## D022 NbPd$_{3}$ (101) surface, outermost layer a half layer of Pd, subsurface Pd and Nb
r2SCAN meta-GGA results
surface formation energy: 2.30 J/m^2

## BaCr2(P2O7)2 [P-1], (010) surface, ending in half a plane of Ba over O
r2SCAN+U results
surface formation energy: 0.90 J/m^2

## monoclinic La$_{6}$Sb$_{5}$Te (10$\bar{1}$) surface [C2/m, No. 12], outermost layer La$_{6}$Sb$_{5}$Te, subsurface La$_{6}$Sb$_{5}$Te
r2SCAN+rVV10 results
surface formation energy: 0.67 J/m^2

## Ba2P2S6 [P21/c], (100) surface, ending in S over S and Ba
r2SCAN+rVV10 results
surface formation energy: 0.36 J/m^2

## orthorhombic CaAl$_{2}$Se$_{2}$S$_{2}$ (011) surface [Cccm, No. 66], outermost layer SeS, subsurface Al
r2SCAN meta-GGA results
surface formation energy: 0.21 J/m^2

## triclinic C$_{8}$H$_{8}$DyNO$_{9}$ (101) surface [P$\bar{1}$, No. 2], outermost layer O, subsurface O and H
r2SCAN+rVV10 results
surface formation energy: 0.62 J/m^2

## tetragonal BaMg$_{4}$Sn$_{2}$ (100) surface [P4$_{2}$/mnm, No. 136], outermost layer a half layer of Ba, subsurface Mg
r2SCAN meta-GGA results
surface formation energy: 0.78 J/m^2

## monoclinic CsHg$_{5}$Cl$_{11}$ (010) surface [C2/m, No. 12], outermost layer 2 Cl, subsurface 2 Hg
r2SCAN+rVV10 results
surface formation energy: 0.19 J/m^2

## monoclinic SnIr$_{2}$S$_{5}$ (001) surface [P2/m, No. 10], outermost layer S, subsurface Sn
r2SCAN+rVV10 results
surface formation energy: 0.16 J/m^2

## monoclinic BaMnB$_{2}$O$_{5}$ (001) surface [P2$_{1}$/c, No. 14], outermost layer Mn, subsurface O
r2SCAN+U results
surface formation energy: 0.71 J/m^2

## phi-AgIn$_{2}$ (101) surface [I4/mcm, No. 140], outermost layer In, subsurface Ag
r2SCAN meta-GGA results
surface formation energy: 0.57 J/m^2

## triclinic AgPtF$_{6}$ (01$\bar{1}$) surface [P$\bar{1}$, No. 2], outermost layer F, subsurface F and 2 F
r2SCAN meta-GGA results
surface formation energy: 0.27 J/m^2

## monoclinic Bi$_{2}$Ti$_{2}$O$_{7}$ (bismuth pyrotitanate) [C2/m, No. 12], (010) face, outermost layer Bi, subsurface 2 O
r2SCAN meta-GGA results
surface formation energy: 0.43 J/m^2

## orthorhombic KCdCl$_{3}$ (potassium cadmium trichloride) [Pnma, No. 62], (101) face, outermost layer Cl, subsurface K
r2SCAN+rVV10 results
surface formation energy: 0.28 J/m^2

## orthorhombic FeAl$_{2}$ (111) surface [Fddd, No. 70], outermost layer Al, subsurface Al and Fe
r2SCAN meta-GGA results
surface formation energy: 1.92 J/m^2

## tetragonal Mg$_{2}$Ga$_{5}$ (100) surface [I4/mmm, No. 139], outermost layer MgGa, subsurface 3 Ga
r2SCAN meta-GGA results
surface formation energy: 0.84 J/m^2

## hexagonal MgMoN$_{2}$ (10$\bar{1}$0) surface [P6$_{3}$/mmc, No. 194], outermost layer Mo (out of MoN$_{2}$), subsurface 2 N (out of MoN$_{2}$) and 2 Mg
r2SCAN meta-GGA results
surface formation energy: 2.64 J/m^2

## Sc4Rh2Pd [R-3m], (01-12) surface, ending in half a plane of Pd over 2 Sc
r2SCAN meta-GGA results
surface formation energy: 1.41 J/m^2

## Ca2SeS [R-3m], (10-17) surface, ending in half a plane of S over Ca
r2SCAN meta-GGA results
surface formation energy: 0.76 J/m^2

## rhombohedral Sb$_{16}$Te$_{3}$ (10$\bar{1}$19) surface [R$\bar{3}$m, No. 166], outermost layer Sb$_{16}$Te$_{3}$, subsurface Sb$_{16}$Te$_{3}$
r2SCAN+rVV10 results
surface formation energy: 0.46 J/m^2

## tetragonal LaMgGe (100) surface [P4/nmm, No. 129], outermost layer a half layer of LaMgGe, subsurface LaMgGe
r2SCAN meta-GGA results
surface formation energy: 1.15 J/m^2

## C5H10N7NaO2 [P-1], (011) surface, ending in 2 H over HO
r2SCAN+rVV10 results
surface formation energy: 0.20 J/m^2

## monoclinic Ba$_{2}$SrSb$_{2}$ (100) surface [P2$_{1}$/c, No. 14], outermost layer Ba, subsurface Sb
r2SCAN+rVV10 results
surface formation energy: 0.59 J/m^2

## triclinic SrZnCr(PO$_{4}$)$_{2}$ ($\bar{1}$11) surface [P$\bar{1}$, No. 2], outermost layer Zn (out of ZnO), subsurface O (out of ZnO) and O
r2SCAN+U results
surface formation energy: 0.48 J/m^2